Formula & Space group & System & Theory & Remark & Result \\
\hline
hydroxylated wurtzite ZnO(0001) (5.6 bridging OH/nm²) & - & surface Zn atom (bonded to 3 O, and to N of the adsorbate; 1.6 Å below the adsorbate-free surface's top heavy atom) beside intact adsorbed aniline, coverage 0.92 per nm² & r2SCAN on r2SCAN+rVV10 geometries & the slab has an unscreened polarization field; a bond of the surface opens & Bader charge on Zn in the ground state 1.25 e; Bader charge on Zn in the core-hole state, including the charge of the hole 1.84 e \\
GaInO$_{4}$Zn & P2/m & aluminum dopant on a zinc site paired with the oxygen self-interstitial, Ga and Zn ordered in rows, charge -1, on the O site with 2 Ga at 1.89 to 1.90 Å and 2 Zn at 1.99 to 2.34 Å, atom: Zn with 6 O at 2.00 to 2.23 Å, 2.0 Å from the defect & r2SCAN & - & ground-state Bader charge of Zn 1.37 e; Bader charge difference Δq of Zn (defective minus pristine crystal) 0.04 e \\